Computed values

When niobium replacing hafnium (NbHf) in GeHfTi in P4/nmm (1 in 8) is calculated with TM, the density of states N(E) averaged over approximately E_F ± 0.4 eV is 0.746 states/eV per atom. We ran HSE06 on IrPtZr₄ in P4/mcc (remark: doubtful: the average over energy may be far from the value at the Fermi level itself, and can even change the other way) and found that its density of states N(E) averaged over approximately E_F ± 0.4 eV is 0.880 states/eV per atom. When a neutral In-on-Al antisite in In5AlAs6 in P-1 (48-atom cell) is calculated with r2SCAN, the density of states N(E) averaged over approximately E_F ± 0.4 eV is 0.469 states/eV per atom. We ran r2SCAN on antimony replacing arsenic (SbAs) (site 3 of 3) in As₄Ni₃PdSr₂ in P4̄m2 (5% Sb) and found that its density of states N(E) averaged over approximately E_F ± 0.4 eV is 0.544 states/eV per atom. When a neutral vacancy on the titanium sublattice (VTi) (site 3 of 4) in Te₅Ti₃ in P1̄ (32-atom cell) is calculated with r2SCAN, the density of states N(E) averaged over approximately E_F ± 0.4 eV is 0.626 states/eV per atom. We ran BEEF-vdW on Co₂Ni₃Pt₄ in C2/m and found that its density of states N(E) averaged over approximately E_F ± 0.4 eV is 1.230 states/eV per atom, its degree of spin polarisation around E_F is -52.61 % and its largest single-site spin moment (m_max) is 1.900 μ_B. When a neutral Hf vacancy (14-fold site) in Hf4CuZn3 in P4/mmm (32-atom cell) is calculated with HSE06, the density of states N(E) averaged over approximately E_F ± 0.4 eV is 0.529 states/eV per atom. We ran LDA on TiNbMo2 in F-43m and found that its density of states N(E) averaged over approximately E_F ± 0.4 eV is 1.136 states/eV per atom. We ran MS1 on a neutral vacancy on the nickel sublattice (VNi) in Hf₅NiSb₃ in P6₃/mcm (36-atom cell) and found that its density of states N(E) averaged over approximately E_F ± 0.4 eV is 0.628 states/eV per atom. When CuIn₃Pd₁₂ in P4/mmm is calculated with vdW-DF3-opt1, the density of states N(E) averaged over approximately E_F ± 0.4 eV is 0.807 states/eV per atom. We ran r2SCAN on gallium replacing tin (GaSn) (next to 6 S) in NbS₅SeSn₂ in P1 (1 in 8) and found that its density of states N(E) averaged over approximately E_F ± 0.4 eV is 0.231 states/eV per atom. When AlAs₂Ga₃In₂Sb₄ in C222 is calculated with MVS, the density of states N(E) averaged over approximately E_F ± 0.4 eV is 0.333 states/eV per atom. When lead replacing indium (PbIn) (site 1 of 2) in Cu₁₅In₄ in P4/mmm (25% Pb) is calculated with LDA, the density of states N(E) averaged over approximately E_F ± 0.4 eV is 0.315 states/eV per atom. When selenium replacing tellurium (SeTe) (site 1 of 2) in SbSc₄Te₃ in C2/m (1 in 18) is calculated with r2SCAN+D3(BJ)+SOC, the density of states N(E) averaged over approximately E_F ± 0.4 eV is 0.685 states/eV per atom. We ran SCAN on CsCl-type RuSi in Pm-3m and found that its density of states N(E) averaged over approximately E_F ± 0.4 eV is 0.125 states/eV per atom. When B₂MoNi in P2₁/m is calculated with r2SCAN, the density of states N(E) averaged over approximately E_F ± 0.4 eV is 0.289 states/eV per atom. When a neutral vacancy on the titanium sublattice (VTi) (next to 1 Co, 5 Pt, 5 Si and 4 Ti) in CoPt₃Si₄Ti₄ in Pm (24-atom cell) is calculated with HISS, the density of states N(E) averaged over approximately E_F ± 0.4 eV is 0.388 states/eV per atom. When Al₃MoSc₂ in R3̄m is calculated with HSEsol, the density of states N(E) averaged over approximately E_F ± 0.4 eV is 0.530 states/eV per atom. When NiSbO2 in C2221 is calculated with PBEsol, the density of states N(E) averaged over approximately E_F ± 0.4 eV is 0.231 states/eV per atom, the degree of spin polarisation around E_F is -61.31 % and the largest single-site spin moment (m_max) is 0.920 μ_B. When hafnium replacing vanadium (Hf_V) in Sn₂Ta₅V in P4̄m2 (1 in 4) is calculated with TM, the density of states N(E) averaged over approximately E_F ± 0.4 eV is 1.036 states/eV per atom. We ran OFR2 on a neutral calcium antisite on the aluminum site (CaAl) (next to 2 Al and 4 Ir) in Al₃Ca₂Ir₂ in C2/m (28-atom cell) and found that its density of states N(E) averaged over approximately E_F ± 0.4 eV is 0.477 states/eV per atom. When ordered FeS₀.₅Se₀.₅ in P4mm is calculated with rev-vdW-DF2, the density of states N(E) averaged over approximately E_F ± 0.4 eV is 0.748 states/eV per atom. When CoFeTiV in F4̄3m is calculated with r2SCAN (remark: doubtful), the density of states N(E) averaged over approximately E_F ± 0.4 eV is 0.784 states/eV per atom, the degree of spin polarisation around E_F is 52.88 % and the largest single-site spin moment (m_max) is 1.622 μ_B. When Si₄Ta₃TiZr in P2₁ is calculated with rMS-RPBEl, the density of states N(E) averaged over approximately E_F ± 0.4 eV is 0.383 states/eV per atom. We ran HSE06 on Au₂BiMg in P4/mmm (remark: doubtful) and found that its density of states N(E) averaged over approximately E_F ± 0.4 eV is 0.300 states/eV per atom. When a neutral hafnium antisite on the scandium site (HfSc) in B₆HfSc₂ in P6/mmm (27-atom cell) is calculated with r2SCAN+SOC, the density of states N(E) averaged over approximately E_F ± 0.4 eV is 0.215 states/eV per atom. When a neutral vacancy on the magnesium sublattice (VMg) (site 1 of 2) in H₁₆Mg₇Ti in Fm3̄m (24-atom cell) is calculated with rMS-RPBEl, the density of states N(E) averaged over approximately E_F ± 0.4 eV is 0.175 states/eV per atom, the total spin moment m_s of the cell is 0.638 μ_B and the largest single-site spin moment (m_max) is 0.412 μ_B. When a neutral vanadium antisite on the molybdenum site in MoS₂Se₂V in P6̄m2 (24-atom cell) is calculated with r2SCAN+D3(BJ), the density of states N(E) averaged over approximately E_F ± 0.4 eV is 0.395 states/eV per atom, the degree of spin polarisation around E_F is -27.40 %, the total spin moment m_s of the cell is 4.493 μ_B and the largest single-site spin moment (m_max) is 1.040 μ_B. We ran r2SCAN on a neutral interstitial carbon atom (Cᵢ) in P₃V₅ in P6₃/mcm (32-atom cell) and found that its density of states N(E) averaged over approximately E_F ± 0.4 eV is 0.810 states/eV per atom. We ran HSE06 on SbSnTe₃ in P2₁/m and found that its density of states N(E) averaged over approximately E_F ± 0.4 eV is 0.359 states/eV per atom. We ran PBEsol on silicon replacing arsenic (SiAs) in AsC₂InTa₄ in P6̄m2 (1 in 4) and found that its density of states N(E) averaged over approximately E_F ± 0.4 eV is 0.377 states/eV per atom. We ran HSE06 on ordered Ba₀.₇₅Ca₀.₂₅Mg in P4/mmm and found that its density of states N(E) averaged over approximately E_F ± 0.4 eV is 0.806 states/eV per atom.